Calculations on a free-standing (101) film of 6 cation layers cut from tetragonal (P42/nmc) ZrO2 (indexed on a 3.6 × 3.6 × 5.2 Å cell, bare, doped with 2 Nd for Zr and 1 O vacancy per 45 Å² cell, dopants in the second cation layer) with r²SCAN on r²SCAN+rVV10 geometries (remark: not checked against measurements) yield a solution energy of Nd taking up hexagonal Nd2O3 and giving off monoclinic ZrO2 of -0.510 eV per Nd and a vacuum-level offset of the doped film minus that of the undoped film (dopant-side face relative to the opposite face) of -1.20 eV.